DFT results

Pt<sub>5</sub>PdUTh [P4/mmm]; PBEsol, at 300 K with vibrations; volume at 300 K with vibrations by PBEsol 17.92 Å³ per atom